First-principles data

Calculations on a neutral vacancy on the Pt sublattice in Fr2PtTe2 (Immm) (35-atom cell) with DSH (remark: doubtful) yield a theoretical widest gap in the density of states around EF of 1.333 eV.

With mBEEF, we obtain for SnGe2STe2 (Pm) a theoretical widest gap in the density of states around EF of 0.933 eV and a theoretical energy of the lowest unoccupied state relative to the highest occupied state of 0.933 eV.

Calculations on Fe substituting for Al in beta-Al2TiO5 (Cmcm) (1 in 12) with DD-r²SCANH yield a theoretical widest gap in the density of states around EF of 5.531 eV, a theoretical energy of the lowest unoccupied state relative to the highest occupied state of 5.531 eV, a net spin magnetisation per cell of 5 Bohr magnetons and a maximum local spin moment of 4.160 Bohr magnetons.

With DD-r²SCANH, we obtain for a neutral vacancy on the Se sublattice (next to 1 Hf and 2 Zr) in ordered Hf0.75Zr0.25SSe (P2/m) (24-atom cell) (remark: doubtful: the moment doesn't fit the electron count, so bands are partly filled on this k-mesh) a theoretical widest gap in the density of states around EF of 0.318 eV, a theoretical energy of the lowest unoccupied state relative to the highest occupied state of 0.000 eV, a net spin magnetisation per cell of 1.5 Bohr magnetons and a maximum local spin moment of 0.266 Bohr magnetons.

With hybrid DFT (HSE06), we obtain for Hg substituting for Ag in AgCu2PS4 (Pmn2_1) (1 in 4) (remark: doubtful) a theoretical widest gap in the density of states around EF of 1.054 eV.

Measurements on undoped Tl4SiS4 (phase not stated) find a band gap of 2.2 eV. With DFT-LDA, we obtain for Cd substituting for Tl (site 1 of 4) in Tl4SiS4 (Cc) (6.25% Cd) a theoretical widest gap in the density of states around EF of 0.872 eV and a theoretical energy of the lowest unoccupied state relative to the highest occupied state of 0.000 eV.

With hybrid DFT (HSE06), we obtain for a neutral H interstitial in Zn3Sn2O7 (Cmc21) (48-atom cell) a theoretical widest gap in the density of states around EF of 2.749 eV and a theoretical energy of the lowest unoccupied state relative to the highest occupied state of 0.000 eV.

With DFT (PBEsol), we obtain for a neutral vacancy on the Y sublattice (site 3 of 3) in LaY3O6 (R3) (70-atom cell) a theoretical widest gap in the density of states around EF of 3.995 eV and a theoretical energy of the lowest unoccupied state relative to the highest occupied state of 0.133 eV.

Experimentally, YCuO2 (phase not stated) has an optical gap of 3.5 eV. Calculations on 2H-YCuO2 with hybrid DFT (HSE06) yield a theoretical widest gap in the density of states around EF of 3.961 eV and a theoretical energy of the lowest unoccupied state relative to the highest occupied state of 3.961 eV.

Calculations on YLu2ScO6 (R3) with DD-RSH-CAM yield a theoretical widest gap in the density of states around EF of 7.593 eV and a theoretical energy of the lowest unoccupied state relative to the highest occupied state of 7.593 eV.

With DFT (PBEsol), we obtain for Ti substituting for Bi in LuBiO3 (Pnma) (12.5% Ti) (remark: doubtful) a theoretical widest gap in the density of states around EF of 1.280 eV.

Measurements on Si0.5Ge0.5 (alloy, amorphous) find an optical gap of 1.45 eV (film, hydrogenated a-Si,Ge:H, about 50 at.% Ge, glow discharge, Tauc plot). Calculations on Na substituting for Si in zinc blende Si0.5Ge0.5 (F-43m) (1 in 27) with CAM-B3LYP (remark: doubtful) yield a theoretical widest gap in the density of states around EF of 2.321 eV, a theoretical energy of the lowest unoccupied state relative to the highest occupied state of 2.321 eV and a net spin magnetisation per cell of 1 Bohr magnetons.